DFT results

Q: What does r2SCAN meta-GGA give for the (201) surface of Mg4ZnO5 (C2/m) (ending in half a plane of Zn over O)?
A: The Zn surface-atom displacement along the outward normal, referenced to the slab center is -0.10 Å.